Q: What does anisotropic Eliashberg theory in r2SCAN give for ScCuBe2 (R-3m)?
A: The r2SCAN superconducting critical temperature from the anisotropic Eliashberg equations is 1.0 K.

Task: estimate the DFT-r2SCAN result for Ag₂Bi₂Sr (P4/nmm).
Answer: magnetic moment per atom 0.0 μB per atom